First-principles data

A surface Hf atom (bonded to 6 O, and to Cl of the adsorbate; 1.2 Å below the adsorbate-free surface's top heavy atom) beside reacted SiCl4 (split into Cl3Si (on Hf and O) and Cl (on Hf)) on bare monoclinic HfO2(001) (coverage 0.95 per nm²) was studied in r2SCAN+rVV10 (remark: the surface is metastable, as it has a lower form; includes a rearrangement of the slab; other products may be lower), where its shortest Hf–O bond equals 2.00 Å, its maximum Hf–O bond length equals 2.30 Å and its interatomic distance of the Hf-Cl bond (substrate to adsorbate) equals 2.68 Å.